First-principles data

| crystal | symmetry | system | theory | remark | result |
|---|---|---|---|---|---|
| surface step Ru(CO)5(ads) → Ru(CO)4(ads) + CO(ads) on CsCl-structured RuSi(110) with mixed Ru/Si termination | - | - | optB88-vdW//rev-vdW-DF2 | this method puts whole depositions too far uphill | reaction energy at infinite separation of the adsorbed species -1.57 eV |
| H loss from cyclo[CH2CH2CH2CH2CH2CH]* to the surface, giving cyclo[CH2CH2CH2CH2CHCH]* + H*, on Rh(111) | - | - | r2SCAN+rVV10//rev-vdW-DF2 | not checked against measurements; the slab's lower magnetic state isn't used | reaction energy at infinite separation of the adsorbed species -0.44 eV |
| ZnInGaO4 | R3m | Ag on Ga's site | r2SCAN with HSE06 band edges | a further charge may be stable | maximum stable charge state 0.00 e; lowest stable charge state -1 e |
| bare (111) face of copper | - | reaction C4H9S* + NH3 → BuSH + NH2* at a full inhibitor layer of butanethiol (bound by BuSH → C4H9S* + ½ H2; 6.1 per nm²), 1.48 nm² surface unit cell | rev-vdW-DF2//r2SCAN+rVV10 | r2SCAN+rVV10 missed its lab check on layers' densities and losses; a higher saddle may lie on the way | E_TS − E(separated reactants) 1.52 eV |
| bare (110) face of tungsten | - | reaction [C5H14NSi]* + Mo(MeCp)(CO)2(NO) → MeCp* + [C5H14NSi]Mo(CO)2(NO)* (Mo(MeCp)(CO)2(NO) = dicarbonyl(methylcyclopentadienyl)(nitrosyl)molybdenum) at a full inhibitor layer of (dimethylamino)trimethylsilane (bound by SiMe3(NMe2) → SiC5H14N* + ½ H2; 2.0 per nm²), supercell area 1.48 nm², p_gas = 10 Pa | transition-state theory on r2SCAN+rVV10 | not checked against measurements; from a constrained structure, not a true saddle; with estimated vibrations | log10(A / s⁻¹) for the reaction from the adsorbed state at 250 °C 8.9; common logarithm of the forward reaction rate coefficient (per second, from the adsorbed state) at 250 °C -23.4 |
| amorphous SiO2 capped with amorphous Al2O3 | - | Al atom (bonded to 4 O at 1.75 to 1.80 Å; 2.4 Å from the defect's centre; 4.2 Å into the amorphous Al2O3 from the interface) at an O vacancy (charge +2; 4.4 Å into the amorphous Al2O3 from the interface) in a stack | PBEsol ΔSCF on HSE06 geometries | atoms' shifts narrowly missed their lab check; one small model of the interface; includes a wider rearrangement of the stack; the frozen core made Al's shifts 12% off in test molecules | screening part of the defect-induced Al 2p core-level shift (same atom, with vs. without the defect) -0.15 eV |
| InCl3/α-Al2O3(0001) adsorption system, fluorinated surface with 15.3 bridging fluorine atoms/nm² | - | molecularly adsorbed at 0.73 per nm² | ωB97M-V//r2SCAN+rVV10 | not checked against measurements; counts from the monomer, though the vapour can be largely dimers | adsorption energy, negative when adsorption is favourable -0.51 eV |
| bare (0001) face of ruthenium | - | reaction butanal → C4H7O* + H* (by C-H scission), supercell area 1.01 nm², p_gas = 10 Pa | transition-state theory on r2SCAN+rVV10 | this method missed its lab check on sticking probabilities; assumes that the H is carried off | log₁₀ of the net reaction rate per surface site (s⁻¹) at 150 °C, side reactions ignored 4.5; log₁₀ of the net reaction rate per surface site (s⁻¹) at 250 °C, side reactions ignored 4.4; log₁₀ of the net reaction rate per surface site (s⁻¹) at 350 °C, side reactions ignored 4.4; log₁₀ of the net reaction rate per surface site (s⁻¹) at 450 °C, side reactions ignored 4.4 |
| gaseous Fe(NO)⁺ | - | triplet, cation of: nitrosyliron | PBE0-D3(BJ)//ωB97X-D3(BJ) | - | relative electronic energy of the quintet state (triplet = 0) 0.64 eV |
| bare NiAl(110) | - | F atom (bonded to Ti, and to Al of the surface; one of 3 alike) of intact adsorbed TiF4, coverage 1.08 per nm² | RPBE ΔSCF on r2SCAN+rVV10 geometries | its lab check passed, but had no case like this | F 1s core-electron binding energy (CEBE) from E_F on a scale anchored to one measured line 685.06 eV |
| (101)-oriented α-cristobalite SiO2 with 4.9 single surface silanol groups per square nanometer | - | etch step (*O)3SiBr + HCl(g) → (*O)2SiBrCl + *OH (HCl breaking the Si-O back bond), 1.63 nm² supercell | transition-state theory on RPBE//r2SCAN+rVV10 | r2SCAN+rVV10 missed its lab check on barriers | log10 reaction rate (s⁻¹ per free site, from gas, 1 Torr, 25 °C) -29.7; log10 reaction rate (s⁻¹ per free site, from gas, 1 Torr, 250 °C) -16.1; log10 reaction rate (s⁻¹ per free site, from gas, 1 Torr, 600 °C) -8.8 |
| Cl-passivated Si(001)-(2×1) | - | reaction SiH2(g) + Cl* → SiH2Cl* (insertion in a surface bond) at a surface Ge atom next to Si, surface cell area 2.36 nm² | transition-state theory on r2SCAN+rVV10 | not checked against measurements; a higher saddle may lie on the way; a lower path may exist | log10 of the rate constant in s⁻¹ from the adsorbed state at 400 °C 4.6; log10 of the rate constant in s⁻¹ from the adsorbed state at 600 °C 6.5; log10 of the rate constant in s⁻¹ from the adsorbed state at 800 °C 7.7; log10 of the rate constant in s⁻¹ from the adsorbed state at 1000 °C 8.5 |